Simulation summary

BLYP predicts that Al3Cu2RhSc2Zr [Amm2] (remark: doubtful: it includes the strain energy of another functional's geometry) has an energy of mixing from Zr3RhCu2Al3 and Sc3RhCu2Al3 in the P-62m structure of 10.67 meV/atom.